| Compound | Space group | Theory | Remark | Result |
|---|---|---|---|---|
| CaV₂O₆ (calcium metavanadate) | C2/m | DFT-r2SCAN | - | magnetic moment per atom 0.0 μB/atom |
| RuP₂S₂ | Cmce | DFT-r2SCAN | - | calculated band-gap energy 0.4 eV |
| Rb₂ZnH₄ | Pnma | DFT-r2SCAN | - | calculated band-gap energy 4.6 eV |
| Sr₂(TeO₃)Br₂ | P1 | r2SCAN, static, by perturbation theory | - | powder d_eff in the static limit 2.12 pm/V; static-limit second-order nonlinear coefficient d for identical polarisations at the optimum orientation 3.30 pm/V |
| Cs₂SrGeO₄ | P2₁/m | DFT-r2SCAN | - | mean atomic volume 21 Å^3/atom |
| SiClF₂ | P1̄ | r2SCAN+rVV10 with independent particles and HSE06's gap, where absorption reaches 1 per μm | by direct transitions alone, 0.20 eV above the indirect gap | threshold energy hν for an absorption coefficient of 1 per micron 2.88 eV |
| ScSi₂ (scandium disilicide) | P6/mmm | DFT-r2SCAN | - | formation energy from the elements -0.4 eV per atom |
| AuAsSe | Pca2₁ | r2SCAN+D4 | - | mean atomic volume 23 Å^3/atom |
| CsK3Au3 | P63/m | r2SCAN, from the optical spectrum | - | plasma frequency of the conduction electrons 1.38 eV |
| LiCaFeAs₂ | Cmc2₁ | DFT-r2SCAN | - | theoretical density 4.20 g/cm^3; atomisation energy per atom 3.60 eV per atom |
| Li₂BeSi | R3̄m | DFT-r2SCAN | - | ρ(300 K) 30 μΩ cm |
| CaRuBH | P4/nmm | phonons alone in PBEsol, at 300 K | - | electron mean free path λ (300 K) 5.8 nm |
| PdCd₂ | Pnma | r2SCAN, for the best-conducting or the mean polarisation | above a zero of ε1 at 2.94 eV that is too damped to count | lowest plasmon energy (best-conducting or mean polarization) 8.53 eV |
| CsF₃ (caesium trifluoride) | R3̄m | DD-r2SCANH with spin-orbit coupling | - | calculated band-gap energy 6.0 eV |
| Rb2PtCl4 | P4/mmm | DFT-r2SCAN | - | magnetic moment per atom 0.0 μB/atom |
| Mg₂Zr | I4/mmm | DFT-r2SCAN | - | mean atomic volume 22 Å^3/atom |